Computed values

Cu<sub>4</sub>AuPd<sub>2</sub> [Cmcm] by MS-B86bl (remark: doubtful: it includes the strain energy of another functional's geometry) => ΔE<sub>mix</sub> vs. I4/mmm Au<sub>3</sub>Cu<sub>4</sub> and I4/mmm Pd<sub>3</sub>Cu<sub>4</sub> -29.32 meV/atom